With HSE06, we obtain for a Ti dopant on a Mn site (TiMn) in Br5Li2Mn in Cm, monoclinic (1/4 substitution) (remark: doubtful: the moment doesn't fit the electron count, so bands are partly filled on this k-mesh) a calculated largest Eg near the Fermi energy of 1.071 eV, a calculated HOMO-LUMO energy gap ΔEHL of 0.000 eV, a total spin magnetic moment of the cell of 4 μ_B and a largest local magnetic moment (spin contribution) of 4.348 μ_B.
Calculations on neutral vanadium on the Ag site in Ag2FeKO8V2 in P-3, trigonal (calculated in a cell of 42 atoms) with HSE06 (remark: not the ground state; doubtful) yield a calculated largest Eg near the Fermi energy of 1.423 eV.
With HSE06, we obtain for a P dopant on a N site (PN) (site 7 of 8) in In3N8Sc4Y in Cm, monoclinic (1/16 substitution) a calculated largest Eg near the Fermi energy of 1.925 eV and a calculated HOMO-LUMO energy gap ΔEHL of 1.925 eV.
With HSE06, we obtain for a Sb dopant on a Mg site (SbMg) (site 3 of 3) in Cd2Mg3S8Zn3 in Pm, monoclinic (1/6 substitution) a calculated largest Eg near the Fermi energy of 0.726 eV, a calculated HOMO-LUMO energy gap ΔEHL of 0.457 eV, a total spin magnetic moment of the cell of 1 μ_B and a largest local magnetic moment (spin contribution) of 0.290 μ_B.
Calculations on a Zn dopant on a Li site (ZnLi) (site 2 of 3) in Li7O6Ta in R3, rhombohedral (1/14 substitution) with PBEsol yield a calculated largest Eg near the Fermi energy of 3.196 eV and a calculated HOMO-LUMO energy gap ΔEHL of 0.230 eV.
Calculations on a neutral interstitial Cu atom (Cu_i) in Ga3In5P6Sb2 in Fmm2, orthorhombic (calculated in a cell of 32 atoms) with HSE06 yield a calculated largest Eg near the Fermi energy of 0.897 eV and a calculated HOMO-LUMO energy gap ΔEHL of 0.000 eV.
Calculations on neutral Zr on the Na site (ZrNa) in Au3NaTe4Zr in P-43m, cubic (calculated in a cell of 36 atoms) with HSE06+SOC (remark: doubtful) yield a calculated largest Eg near the Fermi energy of 0.491 eV, a total spin magnetic moment of the cell of 2.992 μ_B and a largest local magnetic moment (spin contribution) of 0.992 μ_B.
With r2SCAN+D3(BJ)+SOC, we obtain for the neutral Ge vacancy (VGe) in AgAlGeS4 in I-4, tetragonal (calculated in a cell of 35 atoms) a calculated largest Eg near the Fermi energy of 2.203 eV and a calculated HOMO-LUMO energy gap ΔEHL of 2.203 eV.